Simulation summary

3C-silicon carbide (space group F-43m), boron substituting for carbon (BC), 3C polytype, charge +1, spin 1, about C3v symmetry, nucleus: Si with 4 C at 1.88 to 1.89 Å, 3.64 Å from the atom with the most spin, mean of 3 alike | r2SCAN on HSE06 geometries (remark: the ground state is unsure) | spin-up minus spin-down electron count in the atom's Voronoi cell: -0.001 electrons
beta-silicon nitride, iron interstitial (Fe_i), charge -2, spin 1, about Cs symmetry, nucleus: Si with 4 N at 1.71 to 1.74 Å, 3.69 Å from the atom with the most spin, mean of 2 alike | r2SCAN on HSE06 geometries | spin-up minus spin-down electron count in the atom's Voronoi cell: -0.001 electrons
silicon (Si), germanium-vacancy complex (GeSi–VSi), charge -1, spin 3/2, about C3v symmetry, nucleus: Si with 3 Si at 2.36 to 2.37 Å, with the most spin, mean of 3 alike | PBEsol on HSE06 geometries (remark: the ground state is unsure) | spin-up minus spin-down electron count in the atom's Voronoi cell: 0.363 electrons
zincblende Si0.5Ge0.5, phosphorus substituting for silicon neighboring a hydrogen interstitial (P_Si–H_i), an ordered alloy, charge +1, spin 1/2, about C3v symmetry, nucleus: H with 1 P at 1.50 Å and 1 Ge at 1.85 Å, part of the defect, 1.85 Å from the atom with the most spin | PBEsol on HSE06 geometries (remark: this charge is never the stable one) | spin-up minus spin-down electron count in the atom's Voronoi cell: 0.109 electrons